We ran PBEsol on Mo2Cr3Fe (R-3m, rhombohedral) (pressurized to 12 GPa) and found that its volume per atom is 11.9 A^3/atom. We ran rVV10 on ordered Cd0.4Zn0.6Te (I-4m2, tetragonal) and found that its theoretical E_gap is 0.52 eV. Experiment gives Cd0.4Zn0.6Te (alloy, zinc blende, F-43m) an optical gap of 1.7 eV (film, direct; thermally evaporated, annealed at 400 C in Ar, UV-VIS-NIR spectroscopy).